r2SCAN+rVV10 predicts that Tl2PdICl3 in Amm2 has an average volume per atom of 31 Å3/atom.

r²SCAN gives Ba3MgSn3 in C2/m an average volume per atom of 37 Å3/atom.

r²SCAN gives CaIrSb2 in P4/nmm an average volume per atom of 24 Å3/atom.

r²SCAN gives V2CoRh in P4/mmm an average volume per atom of 13 Å3/atom.

r²SCAN predicts that Ru2Ir in Cm has an average volume per atom of 14 Å3/atom.

r²SCAN gives Ag3RuF7 in Cm an average volume per atom of 14 Å3/atom.

r²SCAN predicts that Rh5Pt6In in Cmmm has an average volume per atom of 15 Å3/atom.

r2SCAN+rVV10 gives AgInGa4Te8 in C2 an average volume per atom of 32 Å3/atom.

r²SCAN gives ZnNb6Te8 in P-3 an average volume per atom of 24 Å3/atom.

r²SCAN gives TaMnP in P21/m an average volume per atom of 13 Å3/atom.

r2SCAN+U gives Ba2NpRuO6 in Fm-3m an average volume per atom of 15 Å3/atom.

r²SCAN predicts that Ca2PtAu2 in C2/m has an average volume per atom of 23 Å3/atom.

r2SCAN+U predicts that Li7FeO5F in P1 has an average volume per atom of 10 Å3/atom.

r2SCAN+U gives Mn2SnF6 in P-31m an average volume per atom of 15 Å3/atom.

r²SCAN gives LaCuIn5 in P4/mmm an average volume per atom of 25 Å3/atom.

r²SCAN predicts that YRu3Ga2 in P6/mmm has an average volume per atom of 17 Å3/atom.